DFT results

Calculations on Pb2BiTaO6 (space group I4/m) with LDA yield an orientationally averaged effective hole mass (harmonic average) of 0.441 m₀.
Calculations on GeCP2H5I3 (space group Amm2) (on the lattice of SnCP2H5I3) with PBE+D3(BJ) yield an orientationally averaged effective hole mass (harmonic average) of 0.999 m₀.
Calculations on rhombohedral Pb2ZrHfO6 (lead zirconium hafnium oxide) (space group R3m) with WC yield an orientationally averaged effective hole mass (harmonic average) of 0.862 m₀.
Calculations on monoclinic In4AlP5 (indium aluminum phosphide) (space group Cm) with PBEsol yield an orientationally averaged effective hole mass (harmonic average) of 0.177 m₀.
With PBEsol, we obtain for trigonal Cu2AlGaO4 (copper aluminum gallium oxide) (space group P-3m1) (remark: doubtful) an orientationally averaged effective hole mass (harmonic average) of 4.064 m₀.
Calculations on cubic Li5BiO (lithium bismuth oxide) (space group F-43m) with r2SCAN+D4 yield an orientationally averaged effective hole mass (harmonic average) of 0.171 m₀.
Calculations on monoclinic BaSrTi2O6 (barium strontium titanium oxide) (space group Pm) (P = 6 GPa) with BLYP yield an orientationally averaged effective hole mass (harmonic average) of 1.335 m₀.
With PBEsol, we obtain for rhombohedral ScZnInO4 (scandium zinc indium oxide) (space group R3m) (ε_biax = +0.75% in the (11-20) plane) an orientationally averaged effective hole mass (harmonic average) of 1.864 m₀, a strain-induced change in total energy of 0.834 meV atom⁻¹ and an average of the two in-plane principal stresses (tension taken as positive) of 1.562 GPa.